Simulation summary

At the r²SCAN level, BaCuSi (P4/nmm) shows an electronic DOS in a window of about ±0.4 eV centered on the Fermi energy of 0.510 states/eV per atom. According to r²SCAN, Lu2Cu2Co2As3P (C2) has an electronic DOS in a window of about ±0.4 eV centered on the Fermi energy of 0.389 states/eV per atom. At the r²SCAN level, a neutral O vacancy in Zr4CO (Pnc2) (24-atom cell) shows an electronic DOS in a window of about ±0.4 eV centered on the Fermi energy of 0.723 states/eV per atom. At the LDA level, LaPt4Ga6 (P-6m2) shows an electronic DOS in a window of about ±0.4 eV centered on the Fermi energy of 0.388 states/eV per atom. At the LDA level, Fe14AlSi (P4/mmm) shows an electronic DOS in a window of about ±0.4 eV centered on the Fermi energy of 1.072 states/eV per atom, an electron spin polarization in an energy window around EF of 1.01 % and a largest local spin magnetic moment μ_spin of 2.335 μ_B. According to HSE06, ordered Mg2.5Zn0.5In (C2/m) has an electronic DOS in a window of about ±0.4 eV centered on the Fermi energy of 0.333 states/eV per atom. At the r²SCAN level, an yttrium dopant on a calcium site in Ca2Pd3Ag (R-3m) (25% Y) shows an electronic DOS in a window of about ±0.4 eV centered on the Fermi energy of 0.391 states/eV per atom. At the r²SCAN level, a bromine dopant on a selenium site (site 2 of 4) in Ti3Te2Se2 (Pm) (12.5% Br) shows an electronic DOS in a window of about ±0.4 eV centered on the Fermi energy of 0.642 states/eV per atom. At the HISS level, a neutral scandium vacancy in ScNbGe (I4/mmm) (30-atom cell) shows an electronic DOS in a window of about ±0.4 eV centered on the Fermi energy of 0.562 states/eV per atom. At the r²SCAN level, Pb substituting for Mg (4-fold site) in Mg9Si5 (P63/m) (1 in 18) shows an electronic DOS in a window of about ±0.4 eV centered on the Fermi energy of 0.141 states/eV per atom. At the LDA level, a germanium dopant on a tin site in CaPd4In2Sn (R-3m) (25% Ge) shows an electronic DOS in a window of about ±0.4 eV centered on the Fermi energy of 0.379 states/eV per atom. At the LDA level, Nb substituting for V in VFe4Au (F-43m) (1 in 4) (remark: doubtful) shows an electronic DOS in a window of about ±0.4 eV centered on the Fermi energy of 0.824 states/eV per atom, an electron spin polarization in an energy window around EF of -10.21 %, a net magnetic moment of the simulation cell (spin only) of 23.39 μ_B and a largest local spin magnetic moment μ_spin of 1.684 μ_B. At the BEEF-vdW level, Zr5TiZn6 (Cmmm) shows an electronic DOS in a window of about ±0.4 eV centered on the Fermi energy of 0.589 states/eV per atom. According to GGA-PBEsol, a neutral silicon-on-palladium antisite defect in Ti2PdSi2 (C2/m) (30-atom cell) has an electronic DOS in a window of about ±0.4 eV centered on the Fermi energy of 0.586 states/eV per atom. At the r²SCAN level, a neutral yttrium vacancy in Y2IrNiAl (Imm2) (30-atom cell) shows an electronic DOS in a window of about ±0.4 eV centered on the Fermi energy of 0.635 states/eV per atom. According to r2SCAN+SOC, an antimony dopant on a zirconium site (12-fold site) in Zr5Te4 (I4/m) (1 in 15) has an electronic DOS in a window of about ±0.4 eV centered on the Fermi energy of 0.556 states/eV per atom. At the r2SCAN+SOC level, a gold dopant on a silver site (site 1 of 5) in Ag12AlSn3 (P4/mmm) (8.33% Au) (remark: doubtful) shows an electronic DOS in a window of about ±0.4 eV centered on the Fermi energy of 0.266 states/eV per atom. At the TASK level, La5Si3O (P63/mcm) (remark: doubtful: the run may have ended in a false, metastable or unconverged electronic or spin state) shows an electronic DOS in a window of about ±0.4 eV centered on the Fermi energy of 0.430 states/eV per atom. At the TM level, Pt4Pd7Ni (P-3m1) shows an electronic DOS in a window of about ±0.4 eV centered on the Fermi energy of 1.506 states/eV per atom, an electron spin polarization in an energy window around EF of -5.38 % and a largest local spin magnetic moment μ_spin of 0.948 μ_B. According to r²SCAN, a gold dopant on a niobium site in A15 Nb3In (1 in 24) has an electronic DOS in a window of about ±0.4 eV centered on the Fermi energy of 1.016 states/eV per atom. At the r²SCAN level, a neutral gallium self-interstitial in Ga4NAs3 (Amm2) (32-atom cell) shows an electronic DOS in a window of about ±0.4 eV centered on the Fermi energy of 0.086 states/eV per atom. At the r²SCAN level, TaCuGe2 (P4/nmm) shows an electronic DOS in a window of about ±0.4 eV centered on the Fermi energy of 0.248 states/eV per atom. According to r²SCAN, ordered Hf0.5Zr0.5N (P321) has an electronic DOS in a window of about ±0.4 eV centered on the Fermi energy of 0.508 states/eV per atom and a formation energy referenced to the P-62m phases of ZrN and HfN of 3.870 meV atom⁻¹. According to GGA-PBEsol, a neutral phosphorus vacancy in ZrMnFeP2 (I-4m2) (25-atom cell) has an electronic DOS in a window of about ±0.4 eV centered on the Fermi energy of 0.757 states/eV per atom, an electron spin polarization in an energy window around EF of -9.62 %, a net magnetic moment of the simulation cell (spin only) of 4.22 μ_B and a largest local spin magnetic moment μ_spin of 1.595 μ_B. At the r2SCAN+rVV10 level, a nitrogen dopant on a carbon site (next to 3 Nb and 3 V) in TaNb4VC3 (P3m1) (1 in 12) shows an electronic DOS in a window of about ±0.4 eV centered on the Fermi energy of 0.400 states/eV per atom. At the vdW-DF3-opt1 level, Si substituting for Ge in Sc2CoAl4Ge2 (I4/mmm) (1 in 8) shows an electronic DOS in a window of about ±0.4 eV centered on the Fermi energy of 0.316 states/eV per atom. According to HSE06, Pb substituting for Ta (site 1 of 2) in HfTa2MoC3 (R3m) (1 in 8) has an electronic DOS in a window of about ±0.4 eV centered on the Fermi energy of 0.141 states/eV per atom. According to LDA, TaNbMo2As8 (Pm) has an electronic DOS in a window of about ±0.4 eV centered on the Fermi energy of 0.369 states/eV per atom. According to GGA-PBEsol, Co substituting for Ru (next to 4 Mo, 4 Ni and 4 Ru) in MoRu4Ni3 (Pmm2) (1 in 16) has an electronic DOS in a window of about ±0.4 eV centered on the Fermi energy of 1.210 states/eV per atom. According to HSE03, MgScAu2 (P63/mmc) has an electronic DOS in a window of about ±0.4 eV centered on the Fermi energy of 0.468 states/eV per atom. According to SG4, Sn substituting for Al in Sc3Zn8Al (R3m) (1 in 4) has an electronic DOS in a window of about ±0.4 eV centered on the Fermi energy of 0.698 states/eV per atom. At the GGA-PBEsol level, an arsenic dopant on a germanium site (site 1 of 13) in ordered Sn0.5Ge6.5C (Cm) (1 in 39) shows an electronic DOS in a window of about ±0.4 eV centered on the Fermi energy of 0.202 states/eV per atom.